Rb4ScPu3Se8 (space group R-3m) by r2SCAN+rVV10 → electric field gradient Vzz at Sc 0.25 ×10²¹ V/m², Sc quadrupolar asymmetry parameter ηQ 0.00, magnitude of e²qQ/h at the Sc site 1.32 MHz, maximum scandium nuclear quadrupole resonance (NQR) frequency 0.283 MHz
FePdCu (space group P21/m) by r²SCAN → electric field gradient Vzz at Cu -0.79 ×10²¹ V/m², Cu quadrupolar asymmetry parameter ηQ 0.65, magnitude of e²qQ/h at the Cu site 4.21 MHz, maximum copper nuclear quadrupole resonance (NQR) frequency 2.25 MHz
Rb2Zr(IO3)6 (space group R-3) by r²SCAN → electric field gradient Vzz at Rb 3.26 ×10²¹ V/m², Rb quadrupolar asymmetry parameter ηQ 0.00, magnitude of e²qQ/h at the Rb site 10.5 MHz, maximum rubidium nuclear quadrupole resonance (NQR) frequency 5.26 MHz, electric field gradient Vzz at Zr -0.51 ×10²¹ V/m², Zr quadrupolar asymmetry parameter ηQ 0.00
TlPb2NpO8 (space group Cmmm) by r²SCAN → electric field gradient Vzz at Tl -28.9 ×10²¹ V/m², Tl quadrupolar asymmetry parameter ηQ 0.61, electric field gradient Vzz at Pb -13.2 ×10²¹ V/m², Pb quadrupolar asymmetry parameter ηQ 0.52
La2PdAl3 (space group P63/mmc) by r²SCAN → electric field gradient Vzz at La 16.9 ×10²¹ V/m², La quadrupolar asymmetry parameter ηQ 0.00, magnitude of e²qQ/h at the La site 84.1 MHz, maximum lanthanum nuclear quadrupole resonance (NQR) frequency 18.0 MHz, electric field gradient Vzz at Pd -0.91 ×10²¹ V/m², Pd quadrupolar asymmetry parameter ηQ 0.00
Zr12TiIn3 (space group P4/mmm) by r²SCAN → electric field gradient Vzz at Ti -2.06 ×10²¹ V/m², Ti quadrupolar asymmetry parameter ηQ 0.00, magnitude of e²qQ/h at the Ti site 12.3 MHz, maximum titanium nuclear quadrupole resonance (NQR) frequency 2.64 MHz
FrMgGaF6 (space group Imma) by r²SCAN → electric field gradient Vzz at Fr 1.75 ×10²¹ V/m², Fr quadrupolar asymmetry parameter ηQ 0.58, electric field gradient Vzz at Mg -1.40 ×10²¹ V/m², Mg quadrupolar asymmetry parameter ηQ 0.06, magnitude of e²qQ/h at the Mg site 6.74 MHz, maximum magnesium nuclear quadrupole resonance (NQR) frequency 2.02 MHz
Y2RuRhZn (space group Imm2) by r²SCAN → electric field gradient Vzz at Rh -12.8 ×10²¹ V/m², Rh quadrupolar asymmetry parameter ηQ 0.71, electric field gradient Vzz at Zn 9.08 ×10²¹ V/m², Zn quadrupolar asymmetry parameter ηQ 0.46, magnitude of e²qQ/h at the Zn site 26.8 MHz, maximum zinc nuclear quadrupole resonance (NQR) frequency 7.74 MHz
CsPrMo2O8 (space group Pccm) by r²SCAN → electric field gradient Vzz at Cs 5.78 ×10²¹ V/m², Cs quadrupolar asymmetry parameter ηQ 0.61, magnitude of e²qQ/h at the Cs site 0.479 MHz, maximum cesium nuclear quadrupole resonance (NQR) frequency 0.099 MHz, electric field gradient Vzz at Mo -7.15 ×10²¹ V/m², Mo quadrupolar asymmetry parameter ηQ 0.33
Mg3Ag2Au4 (space group C2/c) by r²SCAN → electric field gradient Vzz at Ag -5.40 ×10²¹ V/m², Ag quadrupolar asymmetry parameter ηQ 0.82
Sc3RuIn (space group Fmmm) by r²SCAN → electric field gradient Vzz at Ru -12.9 ×10²¹ V/m², Ru quadrupolar asymmetry parameter ηQ 0.35, magnitude of e²qQ/h at the Ru site 143 MHz, maximum ruthenium nuclear quadrupole resonance (NQR) frequency 42.1 MHz, electric field gradient Vzz at In 2.05 ×10²¹ V/m², In quadrupolar asymmetry parameter ηQ 0.75
Sc2Rh2Zn (space group C2/c) by r²SCAN → electric field gradient Vzz at Zn -7.83 ×10²¹ V/m², Zn quadrupolar asymmetry parameter ηQ 0.07, magnitude of e²qQ/h at the Zn site 23.1 MHz, maximum zinc nuclear quadrupole resonance (NQR) frequency 6.93 MHz
Ca(OH)Cl·4H2O (space group P-1) by r2SCAN+rVV10 → electric field gradient Vzz at Ca -2.58 ×10²¹ V/m², Ca quadrupolar asymmetry parameter ηQ 0.91, magnitude of e²qQ/h at the Ca site 2.55 MHz, maximum calcium nuclear quadrupole resonance (NQR) frequency 0.497 MHz, electric field gradient Vzz at Cl 1.38 ×10²¹ V/m², Cl quadrupolar asymmetry parameter ηQ 0.95
Sr4Bi2O (space group I4mm) by r2SCAN+rVV10 → electric field gradient Vzz at O 3.66 ×10²¹ V/m², O quadrupolar asymmetry parameter ηQ 0.00, magnitude of e²qQ/h at the O site 2.27 MHz, maximum oxygen nuclear quadrupole resonance (NQR) frequency 0.680 MHz
RbTl2TaCl8 (space group P2/m) by r2SCAN+rVV10 → electric field gradient Vzz at Rb -4.35 ×10²¹ V/m², Rb quadrupolar asymmetry parameter ηQ 0.04, magnitude of e²qQ/h at the Rb site 14.0 MHz, maximum rubidium nuclear quadrupole resonance (NQR) frequency 7.02 MHz, electric field gradient Vzz at Tl 19.6 ×10²¹ V/m², Tl quadrupolar asymmetry parameter ηQ 0.66
Lu2Mo3O12 (space group P-421m) by r²SCAN → electric field gradient Vzz at Lu -13.0 ×10²¹ V/m², Lu quadrupolar asymmetry parameter ηQ 0.07, magnitude of e²qQ/h at the Lu site 1094 MHz, maximum lutetium nuclear quadrupole resonance (NQR) frequency 234 MHz
BaYCuTe3 (space group P21/m) by r2SCAN+rVV10 → electric field gradient Vzz at Cu 1.41 ×10²¹ V/m², Cu quadrupolar asymmetry parameter ηQ 0.22, magnitude of e²qQ/h at the Cu site 7.51 MHz, maximum copper nuclear quadrupole resonance (NQR) frequency 3.78 MHz
BaMg2FeH8 (space group P-3m1) by r²SCAN → electric field gradient Vzz at Ba -5.16 ×10²¹ V/m², Ba quadrupolar asymmetry parameter ηQ 0.00, magnitude of e²qQ/h at the Ba site 29.5 MHz, maximum barium nuclear quadrupole resonance (NQR) frequency 14.7 MHz, electric field gradient Vzz at Mg -0.43 ×10²¹ V/m², Mg quadrupolar asymmetry parameter ηQ 0.00
Rb2LaScSe4 (space group P2/m) by r2SCAN+rVV10 → electric field gradient Vzz at La 5.61 ×10²¹ V/m², La quadrupolar asymmetry parameter ηQ 0.78, magnitude of e²qQ/h at the La site 28.0 MHz, maximum lanthanum nuclear quadrupole resonance (NQR) frequency 5.60 MHz, electric field gradient Vzz at Sc 0.99 ×10²¹ V/m², Sc quadrupolar asymmetry parameter ηQ 0.57
ScPd2Si2 (space group Cmc21) by r²SCAN → electric field gradient Vzz at Sc 0.79 ×10²¹ V/m², Sc quadrupolar asymmetry parameter ηQ 0.17, magnitude of e²qQ/h at the Sc site 4.21 MHz, maximum scandium nuclear quadrupole resonance (NQR) frequency 0.899 MHz
Ca4Ag2Ga (space group R-3m) by r²SCAN → electric field gradient Vzz at Ag -0.51 ×10²¹ V/m², Ag quadrupolar asymmetry parameter ηQ 0.00, electric field gradient Vzz at Ga 1.28 ×10²¹ V/m², Ga quadrupolar asymmetry parameter ηQ 0.00, magnitude of e²qQ/h at the Ga site 5.29 MHz, maximum gallium nuclear quadrupole resonance (NQR) frequency 2.64 MHz
LaPdGa2Ge (space group Imm2) by r²SCAN → electric field gradient Vzz at La 1.85 ×10²¹ V/m², La quadrupolar asymmetry parameter ηQ 0.68, magnitude of e²qQ/h at the La site 9.24 MHz, maximum lanthanum nuclear quadrupole resonance (NQR) frequency 1.88 MHz, electric field gradient Vzz at Pd -5.07 ×10²¹ V/m², Pd quadrupolar asymmetry parameter ηQ 0.37
Pd3Zn (space group Pm-3m) by r²SCAN → electric field gradient Vzz at Pd -1.04 ×10²¹ V/m², Pd quadrupolar asymmetry parameter ηQ 0.00, magnitude of e²qQ/h at the Pd site 16.6 MHz, maximum palladium nuclear quadrupole resonance (NQR) frequency 4.97 MHz, electric field gradient Vzz at Zn 0.00 ×10²¹ V/m²
Fr2PdI2Cl4 (space group I4/mmm) by r2SCAN+rVV10 → electric field gradient Vzz at Cl 19.9 ×10²¹ V/m², Cl quadrupolar asymmetry parameter ηQ 0.06, magnitude of e²qQ/h at the Cl site 39.2 MHz, maximum chlorine nuclear quadrupole resonance (NQR) frequency 19.6 MHz